At the r2SCAN meta-GGA level, a nearest-neighbor Si_i–Sn_Si pair in diamond cubic Si (+2 charge state, C_2v configuration) shows an interatomic distance d_Si–Si from the defect Si, averaged over 4 adjacent Si atoms (single-k-point calculation, 64-site supercell) of 2.468 Å and a net spin magnetic moment of 0 μ_B. At the HSE06 at r²SCAN's lattice level, Si on C's site next to a vacancy of C in 4H-SiC (space group P63mc) (4H polytype, charge +2, C1 symmetry) shows a mean separation of the defect's silicon atom from 4 neighbouring silicon atoms of 2.178 Å.